ScZrInGa (P4mm), (110)-oriented surface, 8.7 Å film by HSE06 hybrid DFT -> DOS within ~0.2 eV of EF 0.539 states/eV per atom
La₂NiAl₄Ge₂ (I4/mmm), (101)-oriented surface, 12.4 Å film by r2SCAN meta-GGA -> DOS within ~0.2 eV of EF 0.364 states/eV per atom